Computed values

crystal; case; theory; remark; In Bader charge [e]; summed ligand Bader charge [e]; outward relaxation of the In atom [Å]; shortest surface bond of the In atom [Å]; number of bonds still linking the In atom to the surface
bare bixbyite In2O3(111) surface; top In atom (originally bonded to 5 O) carrying 3 Cl and 1 NH3 (the surface has 3 H on its O atoms), 1.78 nm² cell; r²SCAN+rVV10; a state may be metastable; 1.76; -1.73; 2.60; 2.16; 1